- Ga6AlSb7 (P1), Si substituting for Ga (site 5 of 6), 1 in 12: PBEsol lattice constant a 4.356 Å, lattice constant b 9.651 Å, lattice constant c 10.60 Å, mean distance from the doped site to its 4 nearest neighbours 2.626 Å, change in volume per atom 0.760 %
- Bi$_2$CuCsS$_4$ (No. 63): PET-OMat-S (machine-learned potential) bulk modulus 41 GPa
- V3Ag2SbS6 (P-62m), neutral Sb-on-Ag antisite, 36-atom cell: PBEsol+DMFT largest lasting moment of a d shell in the paramagnet 0.218 μB, largest instantaneous moment of a d shell 1.817 μB
- Er4Co4BC3 (Fmmm): MACE-MPA-0 (machine-learned potential) highest zone-centre vibration of the computed cell 948.6 cm⁻¹
- Ni$_6$TiGe$_6$ (No. 191): MACE-MPA-0 (machine-learned potential) shear modulus (Hill average) 74.86 GPa, Young's modulus (Hill average) 194.2 GPa, elastic constant C11 241.3 GPa, elastic constant C12 105.9 GPa, elastic constant C13 100.7 GPa, elastic constant C33 353.6 GPa
- ordered Sr$_{1.5}$Ca$_{0.5}$RhAgN (No. 69): r2SCAN bulk modulus 71 GPa
- LuVO3 (Pnma): CHGNet 0.3.0 (machine-learned potential) volume 11.2 Å³/atom
- (1 1 0) AlNaSe$_2$ surface (No. 122), 11.7 Å slab: revTPSS ionization potential 5.65 eV
- ZnRh$_2$Y$_2$ (No. 71): MACE-MPA-0 (machine-learned potential) volume 20.3 Å³/atom
- Ag$_3$FrS$_2$ (No. 164), neutral silver self-interstitial, 36-site supercell: PBEsol (remark: doubtful: the moment doesn't fit the electron count, so bands are partly filled on this k-mesh) net spin moment of the cell 0.555 μB, largest spin moment on one atom 0.103 μB
- La3Pd6Zn2Al, (10-10) film, about 10 Å thick (on the ordered crystal's own axes): PBEsol lattice constant a 5.657 Å, lattice constant b 8.633 Å, mean distance to the nearest neighbour 2.650 Å, height between the outermost atoms 8.249 Å
- TaMoN (R3m): MACE-MPA-0 (machine-learned potential) bulk modulus 250 GPa
- ordered In$_{0.4}$Ga$_{0.2}$Al$_{0.4}$As (No. 119), zinc-on-aluminum substitution, 1 out of 6: r2SCAN lattice constant a 4.121 Å, lattice constant c 29.36 Å, mean distance from the doped site to its 4 nearest neighbours 2.470 Å, change in volume per atom -0.139 %
- (11$\bar{2}$0) Al$_6$NiCo surface (No. 160), 6.9 Å slab: BEEF-vdW (remark: doubtful: it includes the strain energy of another functional's geometry) surface energy 1.28 J/m2
- (1 0 0) AgAu$_8$Pd$_2$ surface (No. 12), 14.0 Å slab: HSE06 computed band gap 0.00 eV
- W$_3$Ta$_2$C$_5$ (No. 187): PET-MAD-S 1.6 (machine-learned potential) formation energy -0.27 eV/atom